First-principles data

Compound	System	Functional	Remark	Quadrupole interaction constant C_Q of the ⁷¹Ga nucleus [MHz]	Quadrupolar asymmetry
amorphous-phase InGaZnO4	Ga atom (bonded to 4 O; 3.55 Å from the defect) at interstitial H (charge -1; as H on metal; nearest metals Zn at 1.7 Å, In at 1.9 Å, Zn at 2.4 Å, In at 3.1 Å and Ga at 3.5 Å)	r²SCAN	such values missed their lab check; a learned potential made the glass; usually not the lowest form at this charge	-13.2	0.46